Sc2InGaN4 (Cmmm), +2.4% biaxial strain in the (100) plane
functional: DFT (r2SCAN)
V/N: 11.8 Å³ per atom

tetragonal AgAlSiS$_{4}$ (I-4)
functional: DFT (LDA)
formation energy per atom: -0.84 eV/atom

ZrTa2Rh9 (P-3m1)
functional: PET-OMat-S (machine-learned potential)
wavenumber of the lowest-lying optical phonon at the Brillouin zone centre (negative if imaginary): 94.50 cm⁻¹

MgScTiCSn (Pmmm), +0.75% uniaxial strain along [010]
functional: hybrid DFT (HSE06)
theoretical band-gap energy: 0.00 eV

Mn2IrSn (F-43m)
functional: hybrid DFT (HSE06)
remark: not the ground state
theoretical band-gap energy: 0.00 eV

Cs3Ag2I (P4/mmm)
functional: DFT (r2SCAN)
remark: without LO-TO splitting
top zone-centre optical mode: 71 cm⁻¹

tetragonal ordered Mg$_{0.25}$Cd$_{0.25}$Hg$_{0.5}$Se (I-42m), uniaxial strain ∥ [100]: +0.8%
functional: evGW0@r2SCAN
theoretical direct band gap: 0.977 eV

monoclinic Cd$_{3}$In$_{2}$GaAs$_{3}$S$_{3}$ (Cm)
functional: hybrid DFT (HSE06)
theoretical band-gap energy: 1.04 eV